Calculated properties

Calculations on Li₂Gd₃Mg₁₃Ru₂ [P4/mmm] with r2SCAN meta-GGA yield a volume per atom of 22.2 Å3/atom.
Calculations on Rb₂La₃AsS₄ [R3̄m] (gap: HSE06, wavelength: 589, thickness: 500) with an independent-particle absorption spectrum (r2SCAN+rVV10, shifted to HSE06's gap) yield a theoretical optical absorption edge minus bandgap of 0.40 eV, a polarization anisotropy of the absorption onset of 0.26 eV, an absorption coefficient at 589 nm of 8.45 per μm, a photovoltaic efficiency limit for an absorber thickness of 500 nm of 16.3 %, a 589 nm refractive index of 3.13 and a refractive-index anisotropy at 589 nm of 0.785.
With r2SCAN meta-GGA, we obtain for BaEu₂TiO₅ [Immm] a formation energy per atom of -3.26 eV atom⁻¹.
Calculations on TiOsP [P6̄2m] with r2SCAN meta-GGA yield a volume per atom of 13.8 Å3/atom.
Calculations on DyRu₃B₂ [P6/mmm] with GGA-PBE yield a formation energy per atom of -0.46 eV atom⁻¹.
Calculations on Fe₈O₉ [R3̄] with r2SCAN+U yield a formation energy per atom of -1.49 eV atom⁻¹.
Calculations on Cu₅Sn₂Te₇ [C2] with r2SCAN+rVV10 yield a volume per atom of 27.6 Å3/atom.
With HSE06 hybrid DFT, we obtain for Rb5AuSn4 [Cc] a theoretical lowest direct bandgap of 1.36 eV.
With r2SCAN meta-GGA, we obtain for Be3BC [R-3m] a volume per atom of 6.8 Å3/atom.
With r2SCAN+rVV10, we obtain for Li₂CrCl₄ [Cmmm] a theoretical electronic band gap of 0.78 eV.
Calculations on TaWB₄ [P6̄m2] with r2SCAN meta-GGA yield a ρ_calc of 11.34 g/cc, a cohesive energy per atom of 7.11 eV atom⁻¹ and a density of states at the Fermi level of 0.48 per eV per atom.
With r2SCAN meta-GGA, we obtain for PrSbTe [P4/nmm] a ρ_calc of 7.02 g/cc, a signed distance to the hull of all other phases (positive above) of -94 meV/atom and a density of states at the Fermi level of 0.15 per eV per atom.